Relaxed structures from a DFT study of interstitial F in InAl3P4 (P-43m)

They can include metastable forms and reference structures, such as a clean host or a free molecule. Learned potentials proposed many of the starting structures, and made any amorphous part.

A periodic cell (Al18FIn6P24, charge -1), relaxed in r2SCAN with forces of up to 0.13 eV/Å left:
49
Lattice="-5.5794 -5.5794 5.5794 -5.5794 5.5794 5.5794 -5.5794 0 -11.1589" pbc="T T T"
P -9.624 -1.545 -6.968
P -7.068 1.458 -7.047
In -5.523 0.031 -5.651
In -11.112 -0.049 -5.594
Al -8.375 2.781 -5.572
Al -8.224 -2.916 -5.406
P -9.838 -4.128 -4.126
P -7.022 -1.292 -4.136
P -9.727 1.469 -4.125
Al -11.209 -2.774 -2.785
Al -2.832 -0.036 -2.773
Al -8.376 0.057 -2.776
Al -11.154 2.822 -2.793
Al -5.591 2.781 -2.787
P -4.19 -1.551 -1.538
P -9.663 -1.492 -1.489
P -12.581 1.443 -1.498
P -9.637 4.17 -1.53
P -7.026 1.468 -1.424
P -7.04 -4.126 -1.319
In -11.117 -0.026 -0.032
In -5.551 -0.05 -0.038
In -0.051 -0.024 -0.028
Al -8.377 2.82 -0.015
Al -8.367 -2.769 0.061
P -12.595 -1.486 1.432
P -1.489 -1.467 1.445
P -9.651 1.441 1.432
P -9.707 -4.121 1.472
P -7.007 -1.441 1.491
P -4.133 1.43 1.451
F -12.616 1.504 1.467
P -7.042 4.11 1.479
Al -11.342 2.652 2.642
Al -13.846 0.141 2.685
Al -5.554 -2.781 2.826
Al -8.345 0.018 2.799
Al -2.821 -0.037 2.811
Al -5.581 2.77 2.794
P -7.064 -4.13 4.1
P -9.701 -1.454 4.117
P -7.013 1.444 4.156
Al -8.38 -2.803 5.577
In -11.141 -0.029 5.622
Al -8.401 2.795 5.551
P -7.058 -1.444 7.018
P -9.704 1.464 7.042
Al -8.366 0.018 8.358
P -9.699 -1.456 9.694

A periodic cell (Al18FIn6P24, charge +1), relaxed in r2SCAN with forces of up to 0.31 eV/Å left:
49
Lattice="-5.5794 -5.5794 5.5794 -5.5794 5.5794 5.5794 -5.5794 0 -11.1589" pbc="T T T"
P -7.009 -1.427 -9.693
P -7.027 1.47 -7.063
Al -8.264 -2.67 -5.683
In -5.56 0.013 -5.61
Al -8.368 2.793 -5.587
P -10.058 -3.721 -4.519
P -7.007 -1.435 -4.125
P -9.684 1.458 -4.138
F -9.46 -4.953 -3.342
Al -11.314 -2.608 -2.805
Al -8.362 0.007 -2.798
Al -2.82 -0.009 -2.837
Al -11.117 2.789 -2.802
Al -5.553 2.757 -2.794
P -9.711 -1.458 -1.492
P -4.114 -1.45 -1.464
P -15.273 -1.429 -1.456
P -7.026 1.448 -1.461
P -12.591 1.463 -1.472
P -7.008 -4.114 -1.441
P -9.682 4.006 -1.345
In -0.144 -0.01 -0.164
Al -8.384 -2.787 -0.014
In -11.128 0.015 -0.005
In -5.574 -0.004 -0.016
Al -8.327 2.713 0.074
P -9.703 -4.129 1.422
P -12.558 -1.494 1.429
P -7.058 -1.431 1.426
P -4.134 1.463 1.442
P -9.698 1.423 1.493
P -7.016 4.13 1.459
Al -5.621 -2.761 2.752
Al -8.364 -0.011 2.809
Al -2.794 0.032 2.763
Al -11.136 2.789 2.783
Al -5.569 2.8 2.788
Al -13.707 -0.285 3.06
P -7.127 -4.077 4.039
P -9.723 -1.448 4.116
P -4.158 -1.426 4.095
P -7.036 1.478 4.113
Al -8.413 -2.772 5.563
In -11.129 0.01 5.603
In -5.587 0.048 5.566
Al -8.354 2.814 5.575
P -7.138 -1.343 6.984
P -9.718 1.515 7.031
Al -8.421 0.072 8.368

A periodic cell (Al18FIn6P24, atomic moments summing to 0.5 μB), relaxed in r2SCAN with forces of up to 0.39 eV/Å left:
49
Lattice="-5.5794 -5.5794 5.5794 -5.5794 5.5794 5.5794 -5.5794 0 -11.1589" pbc="T T T"
P -7.008 -1.419 -9.709
P -7.011 1.485 -7.06
Al -8.316 -2.6 -5.692
In -5.552 0.04 -5.594
In -11.141 0.053 -5.585
Al -8.334 2.814 -5.573
P -10.084 -3.529 -4.537
P -7.018 -1.391 -4.128
P -9.678 1.493 -4.122
Al -5.61 -2.784 -2.796
Al -11.259 -2.603 -2.766
Al -8.36 0.037 -2.78
Al -2.795 -0.008 -2.807
Al -5.493 2.739 -2.762
Al -11.122 2.821 -2.774
P -7.138 -4.15 -1.54
P -4.133 -1.456 -1.465
P -12.628 1.501 -1.46
P -15.263 -1.402 -1.428
P -9.712 -1.394 -1.445
P -7.009 1.461 -1.432
P -9.694 3.969 -1.252
Al -8.389 -2.775 -0.025
In -5.559 0.004 0.005
In -11.163 0.058 0.016
Al -8.318 2.707 0.129
P -9.661 -4.135 1.441
P -12.462 -1.555 1.446
P -7.059 -1.427 1.429
P -4.123 1.505 1.432
P -9.711 1.432 1.532
P -6.998 4.137 1.481
F -15.146 -0.247 1.818
Al -2.768 0.074 2.722
Al -5.612 -2.742 2.765
Al -8.363 -0.004 2.822
Al -5.541 2.826 2.816
Al -13.839 -0.388 2.939
P -4.135 -1.34 4.025
P -7.1 -4.075 4.066
P -9.704 -1.431 4.144
P -7.029 1.491 4.12
In -5.624 -5.511 5.527
In -11.198 0.039 5.549
Al -8.372 -2.743 5.579
Al -8.36 2.824 5.582
P -7.11 -1.322 7.018
P -9.75 1.512 7.008
Al -8.433 0.086 8.368

A periodic cell (Al18FIn6P24, charge +1), relaxed in r2SCAN with forces of up to 0.22 eV/Å left:
49
Lattice="-5.5794 -5.5794 5.5794 -5.5794 5.5794 5.5794 -5.5794 0 -11.1589" pbc="T T T"
P -7.012 -1.44 -9.702
P -7.06 1.527 -7.148
In -5.537 0.133 -5.769
Al -8.496 -2.842 -5.744
Al -8.366 2.809 -5.624
P -7.408 -1.093 -4.531
P -9.679 -4.139 -4.154
P -9.744 1.502 -4.182
F -6.207 -2.071 -3.672
Al -11.146 -2.762 -2.877
Al -2.768 -0.031 -2.815
Al -8.492 0.109 -2.767
Al -11.17 2.807 -2.801
Al -5.567 2.769 -2.819
P -9.694 -1.479 -1.489
P -12.592 1.438 -1.473
P -7.025 1.44 -1.483
P -9.685 4.102 -1.472
P -7.011 -4.196 -1.43
P -4.035 -1.473 -1.399
Al -8.356 -2.813 -0.023
In -11.151 -0.03 -0.006
In -5.584 -0.033 -0.026
Al -8.342 2.773 -0.002
P -9.702 -4.156 1.43
P -12.603 -1.485 1.43
P -7.009 -1.51 1.411
P -9.599 1.341 1.43
P -4.139 1.446 1.407
P -7.023 4.092 1.452
Al -5.584 -2.841 2.73
Al -2.799 0.014 2.727
Al -8.297 -0.081 2.779
Al -13.917 -0.029 2.757
Al -5.564 2.767 2.774
Al -10.837 2.479 3.051
P -4.173 -1.438 4.02
P -7.03 -4.145 4.096
P -9.684 -1.49 4.091
P -7.025 1.439 4.095
Al -8.365 -2.815 5.547
In -5.587 -0.004 5.535
In -5.571 5.563 5.545
In -11.118 -0.075 5.599
Al -8.299 2.763 5.609
P -7.029 -1.453 6.975
P -9.672 1.427 7.012
Al -8.347 -0.022 8.34
P -9.696 -1.456 9.666

A periodic cell (Al18FIn6P24, charge +1), relaxed in r2SCAN with forces of up to 0.38 eV/Å left:
49
Lattice="-5.5794 -5.5794 5.5794 -5.5794 5.5794 5.5794 -5.5794 0 -11.1589" pbc="T T T"
Al -8.296 0.064 -8.416
P -7 1.507 -7.082
P -9.574 -1.359 -7.03
In -5.597 -0.009 -5.668
Al -8.301 -2.779 -5.6
In -11.119 0.039 -5.612
Al -8.354 2.804 -5.615
P -6.991 -1.454 -4.157
P -9.675 1.472 -4.155
P -9.597 -4.087 -4.087
P -12.549 -1.406 -4.117
Al -3.027 -0.295 -3.12
Al -11.093 -2.765 -2.794
Al -13.918 0.031 -2.794
Al -8.347 -0.014 -2.848
Al -11.145 2.787 -2.828
Al -5.573 2.772 -2.827
P -7.012 -4.145 -1.465
P -4.155 -1.519 -1.48
P -9.648 -1.442 -1.472
P -7.015 1.419 -1.528
P -12.58 1.458 -1.475
P -9.692 4.116 -1.506
Al -8.383 2.71 -0.107
Al -8.33 -2.801 -0.031
In -11.133 -0.016 -0.031
In -5.576 -0.001 -0.05
In -16.574 -0.032 0.11
P -7.025 4.015 1.309
P -9.724 -4.13 1.372
P -12.591 -1.458 1.422
P -7.002 -1.464 1.442
P -9.686 1.435 1.421
P -4.12 1.453 1.422
Al -5.398 -2.618 2.753
Al -13.896 -0.019 2.788
Al -8.347 -0.004 2.758
Al -11.166 2.741 2.75
Al -5.59 2.78 2.755
F -7.392 -4.878 3.342
P -9.69 -1.459 4.084
P -7.021 1.449 4.092
P -6.639 -3.72 4.488
Al -8.342 2.78 5.541
In -11.139 0.002 5.557
Al -8.421 -2.662 5.664
P -9.683 1.462 7.022
P -7.02 4.138 6.994
P -9.699 -1.442 9.651

A periodic cell (Al18FIn6P24, atomic moments summing to 0.5 μB), relaxed in r2SCAN with forces of up to 0.23 eV/Å left:
49
Lattice="-5.5794 -5.5794 5.5794 -5.5794 5.5794 5.5794 -5.5794 0 -11.1589" pbc="T T T"
Al -8.342 -0.005 -8.384
P -7 1.469 -7.094
Al -8.296 2.823 -5.679
In -5.556 0.037 -5.62
In -11.161 5.541 -5.557
Al -8.473 -2.711 -5.542
P -9.579 1.446 -4.31
P -7.003 -1.437 -4.17
P -9.743 -4.099 -4.117
P -12.56 4.029 -4.041
Al -10.737 2.922 -2.913
Al -11.161 -2.753 -2.803
Al -8.346 0.031 -2.845
Al -2.764 0.018 -2.811
Al -5.57 2.77 -2.796
F -10.748 1.751 -1.645
P -6.97 -4.036 -1.484
P -9.699 -1.419 -1.5
P -4.078 -1.427 -1.459
P -7.029 1.452 -1.469
P -9.531 4.334 -1.482
P -13.125 1.1 -1.134
Al -8.367 2.824 -0.055
Al -8.369 -2.755 -0.04
In -11.162 -0.026 0.006
In -5.582 -0.011 -0.017
P -9.679 -4.106 1.432
P -7.042 -1.45 1.446
P -4.106 1.439 1.429
P -9.704 1.478 1.41
P -7.027 4.13 1.429
P -12.6 -1.483 1.469
Al -13.835 0.13 2.727
Al -5.607 2.746 2.748
Al -5.587 -2.791 2.78
Al -8.396 0.012 2.752
Al -11.101 2.838 2.759
P -7.016 -4.135 4.136
P -9.702 -1.456 4.098
P -4.146 -1.422 4.089
P -7.073 1.456 4.088
P -4.191 4.067 4.095
In -11.175 -0.001 5.529
In -5.607 0.033 5.533
Al -8.366 -2.782 5.559
Al -8.348 2.791 5.579
P -7.04 -1.426 7.01
P -9.74 1.471 6.983
Al -8.518 -0.068 8.282

A periodic cell (Al18FIn6P24, atomic moments summing to 0.5 μB), relaxed in r2SCAN with forces of up to 0.35 eV/Å left:
49
Lattice="-5.5794 -5.5794 5.5794 -5.5794 5.5794 5.5794 -5.5794 0 -11.1589" pbc="T T T"
Al -8.35 -0.026 -8.383
P -7.005 1.42 -7.068
P -9.678 -1.465 -7.035
Al -8.479 2.708 -5.757
Al -8.348 -2.794 -5.579
In -11.125 -0.007 -5.583
In -5.543 0.001 -5.58
P -9.717 -4.082 -4.113
P -6.997 -1.465 -4.141
P -12.564 -1.425 -4.081
P -9.665 1.452 -4.125
Al -11.146 -2.77 -2.779
Al -8.324 -0.028 -2.805
Al -2.796 0.022 -2.795
Al -11.141 2.829 -2.837
Al -5.443 2.728 -2.42
P -9.658 -1.469 -1.462
P -4.096 -1.478 -1.477
P -12.595 1.512 -1.516
P -9.675 4.125 -1.484
P -7.025 -4.131 -1.442
P -7.021 1.332 -1.365
In -11.073 0.07 -0.104
Al -8.356 -2.797 0.024
In -5.526 -0.093 0.05
In -16.687 -0.002 -0.01
Al -8.371 2.764 -0.014
P -13.064 -1.063 0.846
P -7.065 4.142 1.413
P -9.758 -4.059 1.503
P -7.015 -1.496 1.487
P -9.689 1.428 1.479
P -4.107 1.435 1.461
Al -5.626 2.787 2.718
Al -5.557 -2.809 2.813
Al -13.918 0.002 2.755
Al -8.321 -0.02 2.805
Al -11.157 2.773 2.795
F -12.191 -1.555 3.088
P -4.185 4.125 4.006
P -7.008 -4.144 4.134
P -7.003 1.449 4.117
P -9.513 -1.448 4.272
In -11.12 -0.006 5.577
Al -8.341 2.782 5.56
Al -8.254 -2.827 5.669
P -9.687 1.476 7.027
P -7.015 4.136 6.993
Al -8.358 0.023 8.354

A periodic cell (Al18FIn6P24, charge -1), relaxed in r2SCAN with forces of up to 0.15 eV/Å left:
49
Lattice="-5.5794 -5.5794 5.5794 -5.5794 5.5794 5.5794 -5.5794 0 -11.1589" pbc="T T T"
P -7.048 -1.476 -9.645
Al -8.378 -0.02 -8.332
P -7.051 1.409 -6.978
Al -8.412 -2.842 -5.565
In -5.587 -0.071 -5.554
Al -8.432 2.759 -5.581
In -11.154 -0.081 -5.475
P -9.745 -4.191 -4.119
P -12.652 -1.524 -4.074
P -7.088 -1.493 -4.107
P -9.717 1.421 -4.075
Al -11.188 -2.857 -2.761
Al -5.646 -2.826 -2.767
Al -8.378 -0.02 -2.754
Al -2.812 -0.018 -2.768
Al -5.586 2.786 -2.756
Al -11.19 2.741 -2.749
P -4.118 -1.535 -1.466
P -7.079 -4.179 -1.444
P -9.723 -1.505 -1.442
P -12.669 1.395 -1.446
P -7.025 1.416 -1.442
P -9.708 4.046 -1.418
Al -8.404 -2.861 0.023
In -11.214 -0.063 0.006
In -5.561 -0.073 0.006
Al -8.357 2.711 0.088
P -7.045 -1.555 1.446
P -4.082 1.402 1.444
P -7.056 4.189 1.446
P -9.75 -4.162 1.487
P -12.664 -1.512 1.469
P -9.829 1.428 1.463
F -7.002 1.348 1.624
Al -8.202 0.149 2.679
Al -5.799 2.562 2.674
Al -5.622 -2.854 2.814
Al -13.992 -0.06 2.807
P -9.633 -1.426 4.045
P -4.157 -1.493 4.14
P -4.226 3.975 4.06
P -7.059 -4.169 4.167
P -7.056 1.417 4.353
In -11.123 -0.045 5.535
Al -8.403 -2.797 5.564
In -5.585 5.479 5.556
Al -8.416 2.773 5.68
P -9.745 1.401 7.082
Al -8.44 -0.089 8.414

A periodic cell (Al18FIn6P24, charge -1), relaxed in r2SCAN:
49
Lattice="-5.5794 -5.5794 5.5794 -5.5794 5.5794 5.5794 -5.5794 0 -11.1589" pbc="T T T"
P -7.086 1.466 -7.071
Al -8.387 -2.781 -5.591
In -5.607 0.02 -5.622
Al -8.383 2.788 -5.577
P -9.747 -4.121 -4.173
P -7.073 -1.437 -4.136
P -9.721 1.436 -4.148
Al -2.945 -0.202 -3.005
Al -11.188 -2.794 -2.819
Al -5.588 -2.79 -2.802
Al -8.374 0.026 -2.776
Al -11.165 2.784 -2.824
Al -5.638 2.794 -2.76
P -7.078 -4.129 -1.464
P -9.728 -1.46 -1.489
P -12.623 1.453 -1.472
P -9.738 4.146 -1.544
P -15.272 -1.452 -1.44
P -4.172 -1.481 -1.391
P -7.142 1.535 -1.397
In -0.061 0.018 -0.067
Al -8.406 -2.777 -0.008
In -11.177 -0.025 -0.018
In -5.639 0.045 -0.031
Al -8.515 2.98 0.185
F -9.521 4.231 1.326
P -9.775 -4.052 1.433
P -12.639 -1.455 1.446
P -7.038 -1.46 1.432
P -4.11 1.419 1.433
P -9.742 1.374 1.479
P -6.833 4.105 1.46
Al -13.983 0.013 2.743
Al -5.627 -2.833 2.774
Al -8.372 -0.036 2.777
Al -2.803 -0.031 2.763
Al -5.504 2.754 2.803
P -7.133 -4.201 4.017
P -9.702 -1.471 4.112
P -4.15 -1.483 4.092
P -7.042 1.452 4.104
Al -8.369 -2.837 5.53
In -11.125 0.028 5.533
In -5.591 -0.015 5.549
Al -8.378 2.788 5.582
P -7.057 -1.469 6.995
P -9.695 1.452 7.033
P -7.034 4.115 7.012
Al -8.375 -0.016 8.355

A periodic cell (Al18FIn6P24, charge +1), relaxed in r2SCAN with forces of up to 0.32 eV/Å left:
49
Lattice="-5.5794 -5.5794 5.5794 -5.5794 5.5794 5.5794 -5.5794 0 -11.1589" pbc="T T T"
P -7.016 -1.435 -9.689
P -7.045 1.466 -7.059
Al -8.298 -2.653 -5.7
In -5.58 0.014 -5.602
Al -8.372 2.787 -5.577
P -10.087 -3.713 -4.522
P -7.022 -1.447 -4.123
P -9.691 1.456 -4.129
F -9.306 -4.905 -3.447
Al -11.32 -2.614 -2.779
Al -8.366 0.003 -2.795
Al -2.816 -0.021 -2.833
Al -5.542 2.741 -2.791
Al -11.129 2.784 -2.798
P -9.711 -1.459 -1.482
P -4.123 -1.452 -1.462
P -15.268 -1.433 -1.451
P -7.032 1.449 -1.461
P -12.597 1.461 -1.461
P -6.997 -4.113 -1.426
P -9.7 4.024 -1.353
In -0.152 -0.02 -0.161
Al -8.387 -2.794 -0.009
In -11.131 0.015 0.005
In -5.577 0.001 -0.012
Al -8.335 2.724 0.065
P -9.698 -4.143 1.426
P -12.54 -1.518 1.432
P -7.063 -1.432 1.424
P -4.136 1.474 1.438
P -9.694 1.427 1.493
P -7.014 4.125 1.457
Al -5.623 -2.756 2.751
Al -8.363 -0.011 2.811
Al -2.803 0.036 2.75
Al -11.139 2.785 2.782
Al -5.568 2.802 2.792
Al -13.677 -0.297 3.072
P -7.129 -4.072 4.033
P -9.723 -1.45 4.115
P -4.17 -1.401 4.075
P -7.043 1.486 4.111
Al -8.412 -2.774 5.559
In -11.118 0.008 5.615
In -5.593 0.053 5.568
Al -8.36 2.815 5.576
P -7.134 -1.354 6.984
P -9.712 1.517 7.041
Al -8.417 0.069 8.374

A periodic cell (Al18FIn6P24, charge +1), relaxed in r2SCAN with forces of up to 0.42 eV/Å left:
49
Lattice="-5.5794 -5.5794 5.5794 -5.5794 5.5794 5.5794 -5.5794 0 -11.1589" pbc="T T T"
Al -8.349 -0.015 -8.373
P -7.026 1.439 -7.052
P -9.664 -1.468 -7.027
In -5.593 -0.09 -5.661
Al -8.341 -2.812 -5.573
In -11.095 -0.009 -5.584
Al -8.4 2.77 -5.645
P -9.687 -4.137 -4.129
P -7.015 -1.48 -4.124
P -12.542 -1.426 -4.082
P -9.666 1.44 -4.132
P -12.578 4.131 -4.118
Al -5.831 2.512 -3.094
Al -11.119 -2.813 -2.77
Al -13.893 0.031 -2.768
Al -8.367 -0.042 -2.8
Al -2.795 -0.025 -2.793
Al -11.13 2.766 -2.813
P -7.013 -4.138 -1.469
P -4.099 -1.483 -1.457
P -9.671 4.082 -1.494
P -9.678 -1.482 -1.45
P -7.048 1.398 -1.442
P -12.558 1.459 -1.438
Al -8.361 -2.808 0
In -16.713 -0.013 -0.01
In -11.117 -0.028 0.001
In -5.549 -0.038 -0.01
Al -8.365 2.781 -0.011
P -9.704 -4.233 1.365
P -12.678 -1.463 1.366
P -4.105 1.437 1.446
P -7.024 4.111 1.445
P -7.024 -1.464 1.476
P -9.668 1.434 1.471
Al -5.551 -2.773 2.817
Al -13.943 -0.018 2.779
Al -8.159 0.165 2.79
Al -11.13 2.778 2.784
Al -5.501 2.843 2.758
F -10.194 -1.934 3.195
P -7.025 -4.137 4.105
P -6.894 1.558 4.159
P -9.285 -1.093 4.498
Al -8.322 2.816 5.588
Al -8.22 -2.86 5.695
In -11.196 0.101 5.686
P -9.646 1.502 7.072
P -9.668 -1.418 9.666

A periodic cell (Al18FIn6P24, atomic moments summing to 0.5 μB), relaxed in r2SCAN with forces of up to 0.50 eV/Å left:
49
Lattice="-5.5794 -5.5794 5.5794 -5.5794 5.5794 5.5794 -5.5794 0 -11.1589" pbc="T T T"
P -7.071 1.425 -7.025
P -9.57 -1.493 -6.851
In -5.635 -0.044 -5.565
Al -8.401 2.755 -5.563
Al -8.294 -2.858 -5.452
P -9.708 -4.202 -4.104
P -9.755 1.439 -4.119
P -4.177 1.399 -4.1
P -7.052 -1.448 -4.033
Al -11.193 -2.874 -2.819
Al -8.423 0.012 -2.771
Al -2.803 -0.026 -2.772
Al -11.186 2.777 -2.776
Al -5.616 2.798 -2.819
Al -5.618 -2.749 -2.71
Al -13.873 -0.137 -2.744
P -9.792 -1.486 -1.524
P -7.084 1.509 -1.497
P -7.052 -4.154 -1.418
P -4.127 -1.462 -1.391
P -12.621 1.425 -1.438
P -9.736 4.103 -1.434
Al -8.535 -2.881 -0.075
In -11.151 -0.017 0.01
In -5.648 0.025 -0.035
In -0.037 -0.008 -0.029
Al -8.406 2.776 0.019
P -7.664 -1.052 1.04
P -12.637 -1.463 1.434
P -4.146 1.406 1.448
P -1.471 -1.462 1.462
P -9.804 1.523 1.486
P -7.071 4.078 1.494
F -5.424 -1.734 1.741
Al -13.954 -0.049 2.819
Al -2.821 -0.048 2.816
Al -5.584 2.745 2.787
Al -5.201 -2.96 2.939
Al -8.531 0.081 2.865
P -7.014 -4.077 4.044
P -9.763 -1.484 4.146
P -7.041 1.423 4.135
P -4.15 4.076 4.141
Al -8.398 -2.831 5.557
In -5.605 -0.055 5.594
In -11.2 -0.044 5.636
Al -8.368 2.745 5.62
P -7.034 -1.558 7.012
P -9.567 1.257 7.043

A periodic cell (Al18FIn6P24, atomic moments summing to 0.5 μB), relaxed in r2SCAN with forces of up to 0.21 eV/Å left:
49
Lattice="-5.5794 -5.5794 5.5794 -5.5794 5.5794 5.5794 -5.5794 0 -11.1589" pbc="T T T"
P -7.234 1.279 -7.062
Al -8.367 -2.798 -5.604
In -11.144 -0.037 -5.589
In -5.587 0.005 -5.637
Al -8.383 2.786 -5.64
P -9.701 -4.218 -4.246
P -7.026 -1.46 -4.153
P -9.709 1.483 -4.174
P -12.557 -1.509 -4.092
Al -11.32 -3.167 -2.891
Al -8.216 0.17 -2.906
Al -5.572 -2.766 -2.787
Al -2.811 0 -2.827
Al -11.158 2.795 -2.818
P -7.048 -4.116 -1.5
F -10.258 -2.987 -1.542
P -4.118 -1.451 -1.469
P -12.613 1.462 -1.492
P -6.934 1.572 -1.494
P -9.697 4.128 -1.5
P -9.181 -0.87 -1.096
Al -8.319 -2.754 -0.004
In -5.595 0 -0.043
In -11.173 0.092 0.024
Al -8.359 2.813 -0.031
P -9.692 -4.117 1.397
P -12.581 -1.468 1.387
P -4.139 1.442 1.41
P -7.031 4.135 1.434
P -6.964 -1.468 1.485
P -9.674 1.513 1.48
Al -11.064 -2.729 2.742
Al -2.908 -0.108 2.721
Al -13.937 -0.018 2.731
Al -5.578 2.773 2.748
Al -5.57 -2.846 2.79
Al -8.324 0.014 2.766
P -7.059 -4.15 4.097
P -4.16 -1.527 4.117
P -9.645 -1.421 4.112
P -7.005 1.447 4.118
In -11.168 -0.001 5.535
Al -8.373 2.766 5.549
In -5.608 5.509 5.489
Al -8.351 -2.798 5.57
P -9.694 1.424 7.007
P -7.05 4.096 6.997
Al -8.35 -0.021 8.338
P -9.696 -1.475 9.635

A periodic cell (Al18FIn6P24, charge -1), relaxed in r2SCAN with forces of up to 0.18 eV/Å left:
49
Lattice="-5.5794 -5.5794 5.5794 -5.5794 5.5794 5.5794 -5.5794 0 -11.1589" pbc="T T T"
In -5.6 -0.015 -11.091
P -7.095 -1.404 -9.613
Al -8.461 0.174 -8.207
P -9.683 -1.525 -7.019
F -9.55 1.381 -6.996
P -6.806 1.447 -7.05
Al -8.483 2.591 -5.792
Al -8.32 -2.827 -5.598
In -11.149 -0.05 -5.558
In -5.478 -0.042 -5.554
P -9.628 -4.153 -4.136
P -12.614 -1.508 -4.103
P -7.002 -1.471 -4.13
P -9.707 1.427 -4.078
Al -11.045 -2.781 -2.821
Al -13.915 0.016 -2.803
Al -8.33 0.007 -2.79
Al -2.733 -0.032 -2.796
Al -11.15 2.809 -2.8
P -6.991 -4.166 -1.471
P -4.081 -1.491 -1.482
P -12.558 1.438 -1.465
P -6.983 1.444 -1.473
P -9.643 4.093 -1.466
P -9.63 -1.455 -1.449
Al -8.316 -2.82 -0.009
In -11.169 -0.073 0.006
In -5.547 -0.042 -0.039
Al -8.324 2.761 -0.011
P -4.099 1.459 1.339
P -12.669 -1.571 1.364
P -9.687 1.421 1.417
P -9.638 -4.135 1.473
P -6.994 -1.474 1.455
P -6.988 4.06 1.477
Al -11.152 -2.785 2.737
Al -5.53 -2.826 2.781
Al -13.88 -0.061 2.751
Al -8.341 0.007 2.775
Al -5.471 2.728 2.83
Al -11.122 2.757 2.771
P -6.991 -4.144 4.112
P -9.684 -1.458 4.075
P -7.023 1.436 4.137
Al -8.339 -2.789 5.519
In -11.136 -0.051 5.587
Al -8.313 2.806 5.595
P -9.669 1.442 6.998
P -9.702 -1.357 9.695

A periodic cell (Al18FIn6P24, charge -1), relaxed in r2SCAN with forces of up to 0.20 eV/Å left:
49
Lattice="-5.5794 -5.5794 5.5794 -5.5794 5.5794 5.5794 -5.5794 0 -11.1589" pbc="T T T"
P -7.077 1.387 -7.029
In -5.589 -0.022 -5.59
Al -8.384 2.808 -5.619
In -11.165 -5.534 -5.549
Al -8.403 -2.775 -5.543
P -9.772 -4.052 -4.059
P -7.032 -1.451 -4.108
P -9.717 1.456 -4.119
Al -5.579 -2.792 -2.78
Al -8.369 0.007 -2.788
Al -2.799 -0.024 -2.814
Al -11.175 2.81 -2.793
Al -5.617 2.8 -2.82
Al -11.335 -2.628 -2.695
Al -13.76 -0.204 -2.65
F -12.548 -1.318 -1.635
P -7.037 1.459 -1.459
P -9.702 4.133 -1.474
P -7.011 -4.14 -1.44
P -4.121 -1.467 -1.447
P -9.65 -1.441 -1.432
P -12.615 1.544 -1.419
Al -8.351 -2.798 -0.003
In -11.156 0.027 -0.006
In -5.59 -0.01 -0.008
Al -8.381 2.794 -0.02
P -9.717 -4.129 1.443
P -1.468 -1.449 1.436
P -4.136 1.458 1.435
P -7.044 4.125 1.414
P -7.019 -1.476 1.46
P -12.642 -1.428 1.458
P -9.688 1.471 1.466
Al -5.547 -2.839 2.767
Al -13.971 0.04 2.779
Al -8.37 -0.014 2.777
Al -2.81 -0.025 2.771
Al -5.622 2.789 2.768
P -7.044 -4.157 4.079
P -9.738 -1.46 4.077
P -4.132 -1.471 4.104
P -7.059 1.454 4.099
P -4.234 4.102 4.14
Al -8.405 -2.822 5.482
In -5.561 0.027 5.521
In -11.103 0.015 5.609
Al -8.382 2.755 5.602
P -7.058 -1.475 6.82
P -9.611 1.378 7.108

A periodic cell (Al18FIn6P24, charge -1), relaxed in r2SCAN with forces of up to 0.23 eV/Å left:
49
Lattice="-5.5794 -5.5794 5.5794 -5.5794 5.5794 5.5794 -5.5794 0 -11.1589" pbc="T T T"
P -7.057 1.54 -7.018
Al -8.34 -2.733 -5.62
In -5.613 0.093 -5.545
Al -8.411 2.901 -5.495
P -9.714 -4.005 -4.159
P -7.027 -1.417 -4.12
P -9.67 1.401 -4.13
F -9.779 4.211 -4.021
Al -10.958 3.029 -2.939
Al -5.608 -2.776 -2.782
Al -11.159 -2.727 -2.785
Al -8.353 0.009 -2.773
Al -2.797 0.046 -2.783
Al -13.928 0.097 -2.786
P -7.107 -4.129 -1.515
P -4.146 -1.417 -1.468
P -12.546 1.594 -1.542
P -9.7 -1.408 -1.437
P -7.039 1.518 -1.449
P -9.683 4.178 -1.276
Al -8.363 -2.766 -0.017
In -11.159 0.108 -0.05
In -5.58 0.055 -0.007
Al -8.346 2.825 0.077
P -12.509 -1.398 1.448
P -7.039 -1.405 1.44
P -1.525 -1.367 1.429
P -9.692 -4.07 1.476
P -9.697 1.483 1.485
P -4.138 1.512 1.456
P -7.013 4.183 1.487
Al -14.098 -0.104 2.676
Al -11.124 -2.731 2.807
Al -5.586 -2.737 2.774
Al -8.36 0.04 2.804
Al -2.799 0.074 2.797
Al -5.556 2.861 2.807
P -7.061 -4.046 4.109
P -4.129 -1.406 4.102
P -7.025 1.511 4.136
P -9.693 -1.396 4.153
In -11.201 0.069 5.55
In -5.596 -5.502 5.571
Al -8.371 -2.731 5.598
In -5.58 0.019 5.576
Al -8.392 2.849 5.578
P -7.044 -1.396 7.046
P -9.725 1.503 7.015
P -9.691 -1.367 9.684

A periodic cell (Al18FIn6P24, charge +1), relaxed in r2SCAN with forces of up to 0.40 eV/Å left:
49
Lattice="-5.5794 -5.5794 5.5794 -5.5794 5.5794 5.5794 -5.5794 0 -11.1589" pbc="T T T"
P -7.015 -1.425 -9.694
P -7.045 1.47 -7.047
Al -8.31 -2.658 -5.692
In -5.579 0.011 -5.599
Al -8.371 2.8 -5.565
P -10.079 -3.738 -4.502
P -7.03 -1.442 -4.126
P -9.692 1.462 -4.126
Al -11.302 -2.63 -2.765
Al -8.365 0.01 -2.791
Al -2.82 -0.013 -2.836
Al -5.532 2.744 -2.783
Al -11.127 2.796 -2.794
P -9.711 -1.449 -1.474
P -4.122 -1.449 -1.465
P -12.602 1.47 -1.459
P -7.026 1.451 -1.457
P -7.02 -4.108 -1.438
P -15.271 -1.424 -1.446
P -9.689 4.027 -1.347
In -0.167 -0.009 -0.177
Al -8.39 -2.783 -0.002
In -11.137 0.022 0.007
In -5.575 0 -0.013
Al -8.333 2.724 0.071
P -9.702 -4.141 1.423
P -12.529 -1.515 1.446
P -7.058 -1.428 1.428
P -4.135 1.476 1.436
P -9.7 1.434 1.494
P -7.015 4.13 1.462
F -14.923 0.53 2.022
Al -5.615 -2.755 2.75
Al -8.362 -0.001 2.808
Al -2.798 0.044 2.752
Al -11.147 2.793 2.782
Al -5.565 2.803 2.794
Al -13.674 -0.301 3.074
P -7.132 -4.067 4.029
P -9.716 -1.439 4.12
P -4.162 -1.397 4.074
P -7.039 1.485 4.119
Al -8.407 -2.765 5.564
In -11.134 0.013 5.605
In -5.586 0.053 5.568
Al -8.362 2.816 5.579
P -7.112 -1.362 6.993
P -9.714 1.506 7.034
Al -8.408 0.064 8.371
